Calculated properties

When the Si–Sc complex (Si<sub>Al</sub>–Sc<sub>Al</sub>) in aluminium nitride (AlN) (charge 0, spin 1/2, about C1 symmetry, nucleus: Al with 4 N at 1.87 to 1.90 Å, 5.29 Å from the atom with the most spin) is calculated with DFT-HSE06, the ²⁷Al C<sub>Q</sub> is 2.54 MHz, the η<sub>Q</sub> is 0.72, the ∫(ρ↑ − ρ↓) dV over the atom's Voronoi cell is 0.007 electrons, the net s-electron spin within the atom's projector augmented-wave sphere is 0.003 electrons and the site-projected net spin of p character (PAW sphere) is 0.002 electrons.